First-principles data

the study of a defect (r²SCAN, against HSE06's band edges) run on SnZnCu2S4 (I-42m, #121), copper self-interstitial (Cu(i)) finished: defect formation enthalpy at mid-gap EF under the growth conditions most favourable to the defect = 1.18 eV, energy to form the interstitial from its elemental reservoir at a mid-gap Fermi level = 1.18 eV
the study of a defect (r²SCAN, against HSE06's band edges) run on Mg2GaSbN4 (Pmn21), interstitial Cu finished: defect formation enthalpy at mid-gap EF under the growth conditions most favourable to the defect = 2.41 eV, energy to form the interstitial from its elemental reservoir at a mid-gap Fermi level = 2.41 eV